Simulation summary

| Crystal | System | Method | Remark | Result |
|---|---|---|---|---|
| zinc blende ZnO doped with 8.33% Be on the cation sites | stress-free, one quasi-random Zn44Be4O48 cell | GGA-PBEsol | not checked against measurements | a-axis lattice parameter 4.481 Å |
| Mg-Hf co-doped wurtzite GaN with 16.7% Mg and 16.7% Hf on the cation sites | (0001) film at -2% biaxial strain, one quasi-random Ga32Mg8Hf8N48 cell | r2SCAN meta-GGA | not checked against measurements | a-axis lattice parameter 3.219 Å; unit-cell dimension along the c axis 5.310 Å |
| polar o-phase of ZrO2 (Pca2₁) | (111) film at -2% biaxial strain | r²SCAN+rVV10 | not checked against measurements | a-axis lattice parameter 5.223 Å; lattice parameter b 5.026 Å; unit-cell dimension along the c axis 5.050 Å |
| zincblende GaN with 18.8% Ti and 6.25% charge-compensating vacancies on the cation sublattice | stress-free, one quasi-random Ga36Ti9N48 cell | r²SCAN+rVV10 | not checked against measurements | a-axis lattice parameter 4.512 Å |
| layered hexagonal (held flat) GaN with Sc on 41.7% of the cation sites, with the dopants filling whole columns along c | stress-free, Ga28Sc20N48 cell | r²SCAN+rVV10 | - | a-axis lattice parameter 3.485 Å; unit-cell dimension along the c axis 4.520 Å |
| polar orthorhombic (Pca21) HfO2 with La on 6.25% of the cation sites and compensating vacancies on 1.56% of the O sites | (111) film at -1% biaxial strain, one quasi-random Hf30La2O63 cell | GGA-PBEsol | not checked against measurements | a-axis lattice parameter 5.233 Å; lattice parameter b 5.027 Å; unit-cell dimension along the c axis 5.080 Å |
| wurtzite Al0.67Sc0.33N with Lu on 2.08% of the cation sites | stress-free, one quasi-random Al31Sc16LuN48 cell | GGA-PBEsol | not checked against measurements | a-axis lattice parameter 3.282 Å; unit-cell dimension along the c axis 4.975 Å |
| polar Pca2₁ phase of ZrO2 with 9.38 cat.% Pb and compensating vacancies on 4.69% of O sites | stress-free, one quasi-random Zr29Pb3O61 cell | DFT-LDA | not checked against measurements | a-axis lattice parameter 5.256 Å; lattice parameter b 5.007 Å; unit-cell dimension along the c axis 5.094 Å |